Calculations on Cu1 In1 Si1 Te4 [I$\bar{4}$, tetragonal] with r2SCAN+rVV10 yield a Cu RMS displacement per axis at 298 K of 0.134 Å, an In RMS displacement per axis at 298 K of 0.120 Å, a Si RMS displacement per axis at 298 K of 0.113 Å and a Te RMS displacement per axis at 298 K of 0.116 Å.
Calculations on Mg6 S8 Zr1 [Fm$\bar{3}$m, cubic] with r²SCAN yield a Mg RMS displacement per axis at 298 K of 0.101 Å, a Zr RMS displacement per axis at 298 K of 0.092 Å and a S RMS displacement per axis at 298 K of 0.085 Å.
Calculations on Cu1 Ge1 La3 Se7 [P6$_3$, hexagonal] with r2SCAN+rVV10 yield a La RMS displacement per axis at 298 K of 0.091 Å, a Cu RMS displacement per axis at 298 K of 0.126 Å, a Ge RMS displacement per axis at 298 K of 0.091 Å and a Se RMS displacement per axis at 298 K of 0.095 Å.
With r2SCAN+U+rVV10, we obtain for Co(HSeO$_3$)$_2$·2H$_2$O [P2$_1$/c, monoclinic] a Co RMS displacement per axis at 298 K of 0.107 Å, a H RMS displacement per axis at 298 K of 0.178 Å, a Se RMS displacement per axis at 298 K of 0.114 Å and an O RMS displacement per axis at 298 K of 0.139 Å.